Simulation summary

Q: What does HSE06+BSE give for CuC2N3 (copper(I) dicyanamide) in Cmcm (+2% biaxial strain in the (001) plane, other dimensions held)?
A: The ground-state direct-exciton binding energy is 0.901 eV, the first bright exciton energy EX is 3.283 eV and the index of refraction n at a wavelength of 589 nm accounting for electron-hole attraction is 2.224.

Q: What does HSE06+BSE give for PH2F3 in Cmcm (at 1 GPa)?
A: The ground-state direct-exciton binding energy is 3.040 eV, the first bright exciton energy EX is 5.506 eV and the index of refraction n at a wavelength of 589 nm accounting for electron-hole attraction is 1.513.